crystal & case & functional & remark & Bader charge of Kr [e] & largest displacement of an atom of the glass [Å] & strain energy of the glass [eV] \\
\hline
glassy MgAl₂O₄ & one Kr atom, at one cell's lowest site, centred 2.56 Å from the nearest atom of the undisturbed glass, closest contact Kr to O 2.85 Å, at rest & r2SCAN+rVV10 & a learned potential made the glass & -0.03 & 0.33 & 0.30 \\